First-principles data

When the vanadium sulfide V₇S₈ [No. 152] is calculated with HSE06, the computed smallest valence-to-conduction band separation at the same k-point is 1.00 eV.